DFT results

orthorhombic InAl₃As₄ (Amm2, no. 38), -1.5% biaxial strain in the (010) plane, other dimensions held
functional: PBEsol
average nearest-neighbor distance ⟨d_NN⟩: 2.453 Å
shortest center-to-vertex distance in the Al coordination polyhedron: 2.422 Å
largest Al–ligand distance in the first coordination shell: 2.476 Å